According to r2SCAN, Cl on As's site in zinc-blende GaAs (F-43m) (charge +2) (remark: rough, as a distortion around the defect is nearly unstable) has a stretching force constant between Cl and Ga (the 4 nearest Ga) of -0.6 eV/Å².